DFT results

Q: What does RPA@r2SCAN give for Pd4TaV3 (I4mm)?
A: The formation energy referenced to the P4/nmm phases of TaPd and VPd is -11.29 meV per atom.